DFT results

At the LDA level, a Cu_Te center (4-fold site) in Ga2Te5 (digallium pentatelluride) in I4/m (site fraction 1/20) (remark: doubtful: it includes the strain energy of another functional's geometry) shows a substitution energy of 0.90 eV.
According to optB88-vdW, a Si_In center in NaCl-type indium(III) phosphide (site fraction 1/16) (remark: doubtful: it includes the strain energy of another functional's geometry) has a substitution energy of 0.18 eV.
According to PBEsol, a P_O center (next to 1 Ca, 1 Te and 1 Zr) in CaZr2TeO8 in Cmmm (site fraction 1/16) has a substitution energy of 5.18 eV.
According to SCAN+rVV10, a Ge_C center in CsPbCO3F in P-6m2 (site fraction 1/6) (remark: doubtful: it includes the strain energy of another functional's geometry) has a substitution energy of 1.94 eV.
At the r2SCAN+SOC level, a Mg_Sc center in ScPtGa in P-6m2 (site fraction 1/12) (remark: doubtful: it includes the strain energy of another functional's geometry) shows a substitution energy of 1.34 eV.
According to r2SCAN+rVV10, an In_Ti center in W2TiMoTe8 in Pmm2 (site fraction 1/4) has a substitution energy of 3.16 eV.
At the LDA level, S substituting for Se (site 4 of 6) in Cu3GaAl2Se6 in C2 (1 in 12) (remark: doubtful: it includes the strain energy of another functional's geometry) shows a substitution energy of -0.65 eV.
At the AM05 level, a Bi_Sb center in BaInSb in Pnma (site fraction 1/8) (remark: doubtful: it includes the strain energy of another functional's geometry) shows a substitution energy of 0.27 eV.
According to HSE06, Hg substituting for In (site 3 of 8) in In8P3As5 in P3m1 (1 in 24) (remark: doubtful: it includes the strain energy of another functional's geometry) has a substitution energy of 1.53 eV.
According to MS-B86bl, Al substituting for Ga in YPd5Ga in P4/mmm (1 in 4) (remark: doubtful: it includes the strain energy of another functional's geometry) has a substitution energy of -0.43 eV.
According to PBEsol, K substituting for Rb (site 1 of 2) in RbSe in P31m (1 in 18) has a substitution energy of 0.00 eV.
According to PBEsol, In substituting for Pb (site 4 of 4) in Pb7STe6 in P-1 (1 in 14) has a substitution energy of 0.51 eV.
At the r2SCAN level, a Pb_Si center (site 1 of 9) in ordered Sn0.0625Ge0.375Si0.5625 in Pm (site fraction 1/18) shows a substitution energy of 0.98 eV.
At the LDA level, P substituting for As in AsOF in P21/c (1 in 8) (remark: doubtful: it includes the strain energy of another functional's geometry) shows a substitution energy of -1.15 eV.
According to LDA, a Ge_As center (5-fold site) in Ca2Ni3As4 in P4mm (site fraction 1/16) (remark: doubtful: it includes the strain energy of another functional's geometry) has a substitution energy of 0.54 eV.
At the PET-OMat-S+D3(BJ) (machine-learned potential) level, a B_Hg center in stannite Cu2HgGeS4 in I-42m (site fraction 1/4) shows a substitution energy of 0.93 eV.
According to r2SCAN, a Cu_Si center in Ba2Ga3Si in P-6m2 (site fraction 1/4) has a substitution energy of 0.73 eV.
According to HSE06, a Co_Rh center (site 1 of 2) in Ti6Rh7Al16 in Fm-3m (site fraction 1/7) (remark: doubtful: it includes the strain energy of another functional's geometry) has a substitution energy of 2.12 eV.
At the HSE06 level, a Ge_Sb center in Ti2SbS in R3m (site fraction 1/16) shows a substitution energy of -0.02 eV.
At the r2SCAN+SOC level, an In_Al center (site 6 of 9) in Pt4Cu2Al9 in P3m1 (site fraction 1/27) (remark: doubtful: it includes the strain energy of another functional's geometry) shows a substitution energy of 0.80 eV.
At the HSE06 level, an In_Zn center in Hg2Zn2SeTe3 in P-4m2 (site fraction 1/8) (remark: doubtful: it includes the strain energy of another functional's geometry) shows a substitution energy of 1.05 eV.
According to GAM, a Cd_In center in Ti5In2 in C2/m (site fraction 1/8) (remark: doubtful: it includes the strain energy of another functional's geometry) has a substitution energy of 0.78 eV.
According to HSE06, a Hg_Cu center in Cu2ZnSiSe3Te in Cm (site fraction 1/8) (remark: doubtful: it includes the strain energy of another functional's geometry) has a substitution energy of 1.82 eV.
At the r2SCAN+rVV10 level, an In_Zn center in Mg2IrZn2 in C2/c (site fraction 1/12) shows a substitution energy of 0.24 eV.
According to HSE06, a W_Zr center in ZrSi2 (zirconium disilicide) in C2/c (site fraction 1/10) has a substitution energy of 3.01 eV.
At the rVV10 level, a Te_S center in SnS (tin(II) sulfide) in P2_1/m (site fraction 1/16) shows a substitution energy of 0.97 eV.
According to PBEsol, a Sn_Ta center in LiTaO3 (lithium metatantalate) in Cmcm (site fraction 1/6) (remark: doubtful) has a substitution energy of 6.95 eV.
At the BEEF-vdW level, Pd substituting for Cu in SrPt2CuGa in I-4m2 (1 in 5) (remark: doubtful: it includes the strain energy of another functional's geometry) shows a substitution energy of -0.03 eV.
According to rMS-RPBEl, Ir substituting for Ti in TiSi2 in P3212 (1 in 9) (remark: doubtful: it includes the strain energy of another functional's geometry) has a substitution energy of 0.27 eV.
At the SOGGA11 level, a Pd_Sb center in famatinite Cu3SbS4 in I-42m (site fraction 1/4) (remark: doubtful: it includes the strain energy of another functional's geometry) shows a substitution energy of 0.17 eV.
At the PET-MAD-S 1.6 (machine-learned potential) level, a Sn_Ga center in BaRh2GaAs in I4mm (site fraction 1/5) shows a substitution energy of 0.40 eV.
According to HSE06, I substituting for Se in Hf5Se4 in I4/m (1 in 12) has a substitution energy of 1.91 eV.